Simulation summary

## Y2FeGa6 (Fm-3m)
r²SCAN results
log moment slope with log volume: 1.51
hydrostatic bulk modulus: 82.8 GPa